We ran r2SCAN+D3(BJ) on a Ti atom occupying a W lattice site in strontium tungstate (SrWO₄) [C2/c, no. 15] (substituted fraction x = 1/4) and found that its net spin moment of the cell is 2 μB and its largest spin moment on one atom is 0.735 μB.
When a Ge atom occupying an O lattice site in CdI2-type nickel dioxide (substituted fraction x = 1/18) is calculated with HSE06+D3, the calculated widest gap near the Fermi level is 1.627 eV and the calculated gap between filled and empty levels is 1.627 eV.
We ran DFT (r2SCAN) on a neutral Ca-on-Pt antisite (next to 3 Ca, 2 Ga and 4 Sn) in Ca₂Pt₂GaSn₃ [Cm, no. 8] (32 atoms per supercell) and found that its mean outward shift of the defect site's first shell of neighbours is 0.190 Å and its largest shift of a host atom is 0.461 Å.
We ran HSE12s on an atomically thin sheet of IrSF and found that its calculated widest gap near the Fermi level is 3.183 eV and its calculated gap between filled and empty levels is 3.183 eV.
When Rb₄IrO₄ (010) [C2/m, no. 12] (slab thickness = 9.7 Å) is calculated with hybrid DFT (HSE06), the mean distance to the nearest neighbour is 2.261 Å, the distance between the film's outermost nuclei is 8.941 Å and the shortest distance between two atoms is 1.857 Å.
We ran hybrid DFT (HSE06) on BaCaCuO₃ (100) [C2/m, no. 12] (slab thickness = 18.6 Å) (remark: doubtful: it includes the strain energy of another functional's geometry) and found that its surface energy is 0.52 J/m2.
We ran PBEsol+DMFT on Co₂Ag [P3̄m1, no. 164] and found that its largest lasting moment of a d shell in the paramagnet is 1.061 μB, its largest instantaneous moment of a d shell is 1.702 μB and its mass enhancement of the quasiparticles is 2.759.
When a Sb atom occupying a Ta lattice site (site 2 of 2) in Ta₂WMoSe₈ [P3m1, no. 156] (substituted fraction x = 1/6) is calculated with rVV10, the substitution energy is 3.62 eV.